Q: What does r²SCAN+rVV10 give for AuFrH₂ (R3̄m)?
A: The shortest Au–H distance is 1.64 Å and the shortest Fr–H distance is 3.07 Å.